First-principles data

DFT (PBEsol) run on Li2AuIn [F-43m, #216] (remark: not checked against measurements) finished: ballistic conductance per area (across the (001) plane) = 0.784 ×10¹⁵ S/m², ballistic conductance per area (across the (110) plane) = 0.763 ×10¹⁵ S/m², ballistic conductance per area (across the (111) plane) = 0.779 ×10¹⁵ S/m², ballistic conductance per area (mean over all planes) = 0.774 ×10¹⁵ S/m²
DFT (r2SCAN) run on Li2ZnGe [P63/mmc, #194], r2SCAN-relaxed structure finished: ballistic conductance per area (across the (0001) plane) = 0.0634 ×10¹⁵ S/m², ballistic conductance per area (across the (10-10) plane) = 0.178 ×10¹⁵ S/m², ballistic conductance per area (across the (11-20) plane) = 0.178 ×10¹⁵ S/m², ballistic conductance per area (across the (10-11) plane) = 0.166 ×10¹⁵ S/m²
DFT (r2SCAN) run on CuTe2 [Pa-3, #205], r2SCAN-relaxed structure finished: ballistic conductance per area (across the (001) plane) = 0.368 ×10¹⁵ S/m², ballistic conductance per area (across the (110) plane) = 0.371 ×10¹⁵ S/m², ballistic conductance per area (across the (111) plane) = 0.377 ×10¹⁵ S/m²
LAK run on Sr7Au3 [P63mc, #186], r2SCAN-relaxed structure finished: ballistic conductance per area (across the (0001) plane) = 0.197 ×10¹⁵ S/m², ballistic conductance per area (across the (10-10) plane) = 0.182 ×10¹⁵ S/m², ballistic conductance per area (across the (11-20) plane) = 0.183 ×10¹⁵ S/m², ballistic conductance per area (across the (10-11) plane) = 0.192 ×10¹⁵ S/m²
DFT (PBEsol) run on LuCd3 [Cmcm, #63], r2SCAN cell and atomic positions, with b > a > c finished: ballistic conductance per area (across the (001) plane) = 0.578 ×10¹⁵ S/m², ballistic conductance per area (across the (100) plane) = 0.396 ×10¹⁵ S/m², ballistic conductance per area (across the (010) plane) = 0.451 ×10¹⁵ S/m², ballistic conductance per area (across the (110) plane) = 0.404 ×10¹⁵ S/m², ballistic conductance per area (across the (101) plane) = 0.540 ×10¹⁵ S/m², ballistic conductance per area (across the (011) plane) = 0.565 ×10¹⁵ S/m²
DFT (r2SCAN) run on La2MgNi2 [P4/mbm, #127], r2SCAN-relaxed structure finished: ballistic conductance per area (across the (001) plane) = 0.474 ×10¹⁵ S/m², ballistic conductance per area (across the (100) plane) = 0.391 ×10¹⁵ S/m², ballistic conductance per area (across the (110) plane) = 0.390 ×10¹⁵ S/m², ballistic conductance per area (across the (101) plane) = 0.475 ×10¹⁵ S/m², ballistic conductance per area (across the (111) plane) = 0.467 ×10¹⁵ S/m²
hybrid DFT (HSE06) run on ScRhSi2 [Pnma, #62], r2SCAN-relaxed structure, b < a < c finished: ballistic conductance per area (across the (001) plane) = 0.0855 ×10¹⁵ S/m², ballistic conductance per area (across the (100) plane) = 0.169 ×10¹⁵ S/m², ballistic conductance per area (across the (010) plane) = 0.262 ×10¹⁵ S/m², ballistic conductance per area (across the (110) plane) = 0.246 ×10¹⁵ S/m², ballistic conductance per area (across the (101) plane) = 0.152 ×10¹⁵ S/m², ballistic conductance per area (across the (011) plane) = 0.243 ×10¹⁵ S/m²
hybrid DFT (HSE06) run on Cs5Hg19 [I4/m, #87], r2SCAN-relaxed structure finished: ballistic conductance per area (across the (001) plane) = 0.109 ×10¹⁵ S/m², ballistic conductance per area (across the (100) plane) = 0.179 ×10¹⁵ S/m², ballistic conductance per area (across the (110) plane) = 0.176 ×10¹⁵ S/m², ballistic conductance per area (across the (101) plane) = 0.152 ×10¹⁵ S/m², ballistic conductance per area (across the (111) plane) = 0.161 ×10¹⁵ S/m²
hybrid DFT (HSE06) run on CaSn [Cmcm, #63], r2SCAN cell and atomic positions, with b > a > c finished: ballistic conductance per area (across the (001) plane) = 0.260 ×10¹⁵ S/m², ballistic conductance per area (across the (100) plane) = 0.223 ×10¹⁵ S/m², ballistic conductance per area (across the (010) plane) = 0.180 ×10¹⁵ S/m², ballistic conductance per area (across the (110) plane) = 0.227 ×10¹⁵ S/m², ballistic conductance per area (across the (101) plane) = 0.256 ×10¹⁵ S/m², ballistic conductance per area (across the (011) plane) = 0.251 ×10¹⁵ S/m²
hybrid DFT (HSE06) run on LaNiSi2 [Cmcm, #63], r2SCAN cell and atomic positions, with b > a > c finished: ballistic conductance per area (across the (001) plane) = 0.577 ×10¹⁵ S/m², ballistic conductance per area (across the (100) plane) = 0.496 ×10¹⁵ S/m², ballistic conductance per area (across the (010) plane) = 0.391 ×10¹⁵ S/m², ballistic conductance per area (across the (110) plane) = 0.495 ×10¹⁵ S/m², ballistic conductance per area (across the (101) plane) = 0.524 ×10¹⁵ S/m², ballistic conductance per area (across the (011) plane) = 0.571 ×10¹⁵ S/m²
DFT (r2SCAN) run on Zr3Cu4Si2 [P-62m, #189], r2SCAN-relaxed structure finished: ballistic conductance per area (across the (0001) plane) = 0.237 ×10¹⁵ S/m², ballistic conductance per area (across the (10-10) plane) = 0.232 ×10¹⁵ S/m², ballistic conductance per area (across the (11-20) plane) = 0.228 ×10¹⁵ S/m², ballistic conductance per area (across the (10-11) plane) = 0.248 ×10¹⁵ S/m²
hybrid DFT (HSE06) run on LuPtSi [Pnma, #62], r2SCAN-relaxed structure, b < a < c finished: ballistic conductance per area (across the (001) plane) = 0.316 ×10¹⁵ S/m², ballistic conductance per area (across the (100) plane) = 0.369 ×10¹⁵ S/m², ballistic conductance per area (across the (010) plane) = 0.590 ×10¹⁵ S/m², ballistic conductance per area (across the (110) plane) = 0.532 ×10¹⁵ S/m², ballistic conductance per area (across the (101) plane) = 0.346 ×10¹⁵ S/m², ballistic conductance per area (across the (011) plane) = 0.543 ×10¹⁵ S/m²